{"compound": "Ga1 N1", "system": "point defect V(Ga), charge -2, spin 1/2, about Cs symmetry, nucleus: Ga with 4 N at 1.85 to 1.98 Å, 3.86 Å from the atom with the most spin, mean of 2 alike", "method": "r2SCAN on HSE06 geometries", "⁶⁹Ga quadrupolar coupling constant C_Q [MHz]": -29.2, "spin density integrated over the atom's Voronoi cell [electrons]": -0.001}